Computed values

## SnAlInGeO6 [R3]
LAK results
remark: doubtful: it includes the strain energy of another functional's geometry
energy of mixing from SnIn2GeO6 and SnAl2GeO6 in the R3 structure: -26.50 meV/atom